First-principles data

When Ba3Zn2Sn3Pb (Cm) is calculated with PET-OMAD-S (machine-learned potential), the shear modulus (Hill average) is 22.99 GPa, the Young's modulus (Hill average) is 56.15 GPa, the highest zone-centre vibration of the computed cell is 193.2 cm⁻¹, the energy of mixing from Ba3Zn2Sn4 and Ba3Zn2Pb4 in the C2/m structure is 7.351 meV/atom, the Poisson's ratio (Hill average) is 0.221 and the longitudinal speed of sound in a polycrystal is 3.176 km/s. When SrMgPdAg (R3m) is calculated with SevenNet-l3i5 (machine-learned potential), the shear modulus (Hill average) is 16.31 GPa, the Young's modulus (Hill average) is 42.28 GPa, the elastic constant C11 is 67.09 GPa, the elastic constant C12 is 30.30 GPa, the elastic constant C13 is 16.18 GPa and the elastic constant C33 is 56.08 GPa. We ran SevenNet-0 (machine-learned potential) on MgCr5TeSe7 (R3m) and found that its shear modulus (Hill average) is 18.67 GPa, its Young's modulus (Hill average) is 51.07 GPa, its highest zone-centre vibration of the computed cell is 283.2 cm⁻¹, its energy of mixing from MgCr5Te8 and MgCr5Se8 in the F-43m structure is 15.65 meV/atom, its Poisson's ratio (Hill average) is 0.368 and its longitudinal speed of sound in a polycrystal is 4.197 km/s. When LaTiAlGe2 (I-4m2) is calculated with PET-OMat-S (machine-learned potential), the shear modulus (Hill average) is 43.33 GPa, the Young's modulus (Hill average) is 110.7 GPa, the elastic constant C11 is 133.0 GPa, the elastic constant C12 is 71.48 GPa, the elastic constant C13 is 55.84 GPa and the elastic constant C33 is 119.1 GPa. When In4P2AsSb (Amm2) is calculated with PBEsol, the shear modulus (Hill average) is 26.64 GPa, the Young's modulus (Hill average) is 69.00 GPa, the Poisson's ratio (Hill average) is 0.295 and the Vickers hardness (empirical estimate) is 4.023 GPa. We ran PET-OMat-S (machine-learned potential) on Ru2Rh2NiAl5 (P4mm) and found that its shear modulus (Hill average) is 104.3 GPa, its Young's modulus (Hill average) is 263.1 GPa, its elastic constant C11 is 306.2 GPa, its elastic constant C12 is 122.5 GPa, its elastic constant C13 is 117.8 GPa and its elastic constant C33 is 325.2 GPa. We ran SevenNet-l3i5 (machine-learned potential) on Rh4CuNi3Al4 (Amm2) and found that its shear modulus (Hill average) is 12.90 GPa, its Young's modulus (Hill average) is 37.34 GPa, its highest zone-centre vibration of the computed cell is 427.1 cm⁻¹, its Poisson's ratio (Hill average) is 0.447, its longitudinal speed of sound in a polycrystal is 4.475 km/s and its transverse speed of sound in a polycrystal is 1.384 km/s. We ran EAM (force field) on Ni3AgAl4 (R3m) and found that its shear modulus (Hill average) is 31.35 GPa, its Young's modulus (Hill average) is 83.42 GPa, its elastic constant C11 is 142.7 GPa, its elastic constant C12 is 71.18 GPa, its elastic constant C13 is 57.43 GPa and its elastic constant C33 is 98.91 GPa.